First-principles data

compound; symmetry; theory; remark; energy at which direct absorption first reaches 1 per micrometre [eV]; calculated onset–gap separation (E_onset − E_gap) [eV]; energy at which direct absorption first reaches 10 per micrometre [eV]; direct optical absorption coefficient α at λ = 589 nm [per μm]; theoretical maximum power conversion efficiency of a 0.5 μm thick solar cell from direct absorption [%]
rhombohedral BaB2S4; R-3; r2SCAN+rVV10 shifted to the HSE06 gap; -; 3.97; 0.08; 4.10; 0.00; 0.0
monoclinic TbScGe2O7; C2; r2SCAN shifted to the HSE06 gap; 4f levels left out; 5.94; 0.07; 6.76; 0.00; 0.0